| Formula | Space group | Case | Theory | Result | lab value |
|---|---|---|---|---|---|
| B1 PuTe | - | (1 1 0) face, slab thickness = 8.7 Å | PBEsol+SOC | surface energy per unit area 0.9 J m⁻² | - |
| NaInGe | F-43m, cubic | neutral V_Ge center, simulation box of 24 atoms | r2SCAN+SOC | DOS near EF (about ±0.4 eV) 0.133 states/eV per atom | - |
| fergusonite LuNbO4 | - | Dy_Lu center, with 25% dysprosium | PBEsol+SOC | cell spin magnetic moment 4.908 Bohr magnetons; highest spin magnetic moment among all atomic sites 4.761 Bohr magnetons; maximum absolute m_orb over all atomic sites 2.096 Bohr magnetons | - |
| rock-salt SrS | Fm-3m | - | r2SCAN meta-GGA | unit-cell edge length a 6.043 Å; volumetric mass density 3.602 g/cc; average nearest-neighbor distance 3.022 Å; average bond length from S to its 6 closest atoms 3.022 Å | a = 6.02 Å (298 K), density 3.7 g/cm³ (NaCl type) |